We ran r2SCAN on monoclinic Ac₂MgIrO₆ [P2₁/c] and found that its Ir-site V_zz is -27.3 ×10²¹ V/m², its asymmetry parameter of the electric field gradient at Ir is 0.09, its magnitude of e²qQ/h at the Ir site is 538 MHz and its highest nuclear quadrupole resonance frequency of iridium is 269 MHz.